Simulation summary

hexagonal Zr5Co19P12 (space group P-62m) | r2SCAN meta-GGA | mass per unit volume 7.55 g/cm^3 | decomposition energy (negative if stable) -27 meV atom⁻¹ | cohesive energy Ec 5.26 eV atom⁻¹ | density of states at the Fermi level 0.42 per eV per atom
triclinic LaBi3Ni4O12 (space group P1) | r2SCAN meta-GGA | mass per unit volume 8.77 g/cm^3 | decomposition energy (negative if stable) 30 meV atom⁻¹ | cohesive energy Ec 4.65 eV atom⁻¹
tetragonal ordered Cd0.5Zn0.5SiAs2 (space group I-4) | r²SCAN+rVV10 | mass per unit volume 4.93 g/cm^3 | decomposition energy (negative if stable) 11 meV atom⁻¹ | cohesive energy Ec 3.33 eV atom⁻¹
cubic RaF2 (radium fluoride) (space group Fm-3m) | r²SCAN+U | mass per unit volume 6.72 g/cm^3; vs experiment: density = 6.7 g/cm³ (cubic, 298 K)